DFT results

ZrSnSe4, sheet, on the lattice of TiSnSe4 / DFT (PBEsol) / mean density of states in a window of roughly ±0.2 eV centred on EF: 0.186 states/eV per atom